1. gaseous Zr(OMe)4(PH3)⁻, doublet, anion of: tetramethoxo(phosphine)zirconium: ωB97X-D3(BJ) (remark: the ion is at best metastable) highest Hirshfeld spin population on one methoxo ligand 0.04, Hirshfeld spin population on the phosphine ligand 0.48
2. gaseous Zr(OMe)4(OMe2)⁺, doublet, cation of: (dimethyl ether)tetramethoxozirconium: ωB97X-D3(BJ) highest Hirshfeld spin population on one methoxo ligand 0.95, Hirshfeld spin population on the dimethyl ether ligand 0.00